DFT results

a (110)-oriented HgAu2SiTeSe3 surface in #8 was studied in r2SCAN+rVV10, where its surface energy γ equals 0.34 J/m2.

a (001)-oriented ordered Mg0.2Hg0.8Te surface in #119 was studied in r2SCAN+rVV10, where its surface energy γ equals 0.24 J/m2.

The (110) surface of AgCuHgSiTe4 in I-4 was studied in r²SCAN, where its surface energy γ equals 0.36 J/m2.

a (112)-oriented Li3Cd2In3 surface in #71 was studied in r2SCAN+rVV10, where its surface energy γ equals 0.75 J/m2.

Within r²SCAN, a (11-1)-oriented Ag6Si2O7 surface in #13 is found to have a surface energy γ of 0.56 J/m2.

The (010) surface of Er3Tl in Pnma was studied in r²SCAN, where its surface energy γ equals 1.13 J/m2.

Within r2SCAN+rVV10, a (112)-oriented ZnAlPS surface in #25 is found to have a surface energy γ of 0.90 J/m2.

a (001)-oriented Zr3SiC surface in #63 was studied in r²SCAN, where its surface energy γ equals 2.18 J/m2.